First-principles data

Al3Zr2 (Fdd2, No. 43), substitutional W on the Zr site (W_{Zr}), 1 in every 12 substituted by r2SCAN => substitutional energy 1.51 eV
IrLaCa2(100) surface (Pnma, No. 62), slab thickness = 11.3 Å by HSE06 => work function Φ 2.96 eV
MoTaB (Cmcm, No. 63) by PBEsol => cell volume per atom 12.6 Å3/atom
Ga2CoMg(010) surface (P21/c, No. 14), slab thickness = 3.6 Å by TM (remark: doubtful: the average over energy may be far from the value at the Fermi level itself, and can even change the other way) => N(E) within ~0.2 eV of EF 0.524 states/eV per atom
Ba2Mg4Sn3Bi (P-4m2) by r2SCAN => N(E) within ~0.4 eV of EF 0.174 states/eV per atom
V2NbTa2N5 (P3m1, No. 156), neutral Nb on the Ta site (Nb_{Ta}) (site 2 of 2), pure-element reservoirs, 40-atom supercell by PET-OMat-S (machine-learned potential) => defect formation energy 0.14 eV
Sc4Sb3Te (Cmmm, No. 65), substitutional In on the Sc site (In_{Sc}) (next to 5 Sb and 1 Te), 1 in every 16 substituted by r2SCAN => N(E) within ~0.4 eV of EF 0.320 states/eV per atom
MoCaO4 (C2/m, No. 12), substitutional Na on the Ca site (Na_{Ca}) (site 1 of 2), 1 in every 4 substituted by PBEsol => total spin moment ms of the cell 1 μB, largest single-site spin moment (m_max) 0.232 μB
Bi2AgO3F (P21/m, No. 11), substitutional Mg on the Ag site (Mg_{Ag}), 1 in every 4 substituted by SCAN+rVV10 (remark: doubtful: it includes the strain energy of another functional's geometry) => substitutional energy -3.11 eV
HgCdSe2(010) surface (Cm, No. 8), slab thickness = 8.7 Å by HSE06 => surface energy per unit area 0.22 J/m2
CrNaF6(001) surface (Fm-3m, No. 225), slab thickness = 8.1 Å by r2SCAN => conduction band minimum below the vacuum level 7.63 eV
RhScLaSi2(100) surface (I-4m2, No. 119), slab thickness = 8.3 Å by HSE06 => N(E) within ~0.2 eV of EF 0.443 states/eV per atom
CoNbB2(010) surface (Pnma, No. 62), slab thickness = 4.7 Å by HISS => work function Φ 4.56 eV
Ga3NiCo2 (P4/mmm, No. 123) by HSE06 (remark: doubtful: it includes the strain energy of another functional's geometry) => E_f -0.18 eV/atom
Zn2MgO3(10-10) surface (P-3m1, No. 164), slab thickness = 7.8 Å by LDA (remark: doubtful: it includes the strain energy of another functional's geometry) => surface energy per unit area 2.86 J/m2
InGa3PAs3 (R3m) by r2SCAN+rVV10 => calculated largest energy gap near the Fermi level 0.525 eV, calculated HOMO-LUMO energy gap ΔEHL 0.525 eV
Cu2SiSe4(101) surface (I-42m, No. 121), slab thickness = 9.5 Å by PBEsol => surface energy per unit area 0.35 J/m2
Cu2InGaSe2Te2 (C2), (100) surface, 8.8 Å film by HSE06 => conduction band minimum below the vacuum level 3.50 eV
BiAgSrSe3(010) surface (P21/m, No. 11), slab thickness = 8.4 Å by r2SCAN => conduction band minimum below the vacuum level 3.78 eV
Ni4CaAsP2 (P4/mmm, No. 123), substitutional Se on the P site (Se_{P}), 1 in every 8 substituted by r2SCAN => unit-cell edge length a 3.912 Å, unit-cell parameter c 7.368 Å, average distance from the impurity site to the 5 nearest atoms 2.534 Å, volume change per atom 2.269 %
IrTiSc(001) surface (Pnma, No. 62), slab thickness = 7.7 Å by PBEsol => N(E) within ~0.2 eV of EF 1.161 states/eV per atom
Ni6Fe3Mn (P21/m, No. 11) by r2SCAN => mean nearest-neighbour (NN) distance of iron for a coordination number of 12 2.512 Å
ZnCu7 (Fm-3m, No. 225), neutral missing Zn atom (v_{Zn}), 32-atom supercell, Cu-rich conditions by PBEsol => defect formation energy 1.20 eV
ZnCd2S2Se (P1, No. 1), substitutional Hg on the Cd site (Hg_{Cd}) (site 4 of 4), 1 in every 8 substituted by r2SCAN => calculated largest energy gap near the Fermi level 1.129 eV, calculated HOMO-LUMO energy gap ΔEHL 1.129 eV
Ga2AuMgBa(100) surface (Imm2, No. 44), slab thickness = 8.9 Å by r2SCAN+SOC => surface energy per unit area 0.89 J/m2
LiVSe2 (R3m) by LDA (remark: doubtful) => effective mass of electrons 0.94 m_0
ZnNiHfMg(110) surface (F-43m, No. 216), slab thickness = 4.4 Å by HISS+SOC => work function Φ 4.10 eV
Fe2P-type Pt2Ge (P-62m, No. 189), substitutional Pd on the Pt site (Pd_{Pt}) (10-fold site), 5.56% Pd substitution by HSE03 (remark: doubtful) => N(E) within ~0.4 eV of EF 0.170 states/eV per atom
CuLa3O6, film with its surfaces parallel to the (110) planes, slab thickness of about 10 Å, surface indexed in the ordered cell by LDA => conduction band minimum below the vacuum level 4.82 eV
Nb5BSi3 (P63/mcm), Al substituting for B, 1 in 4 by r2SCAN => N(E) within ~0.4 eV of EF 0.432 states/eV per atom
BeZnS2 (Pna21), (100) surface, 12.4 Å film by r2SCAN+D3(BJ) => conduction band minimum below the vacuum level 2.76 eV
Au4Lu(101) surface (I4/m, No. 87), slab thickness = 10.5 Å by BLYP => work function Φ 4.18 eV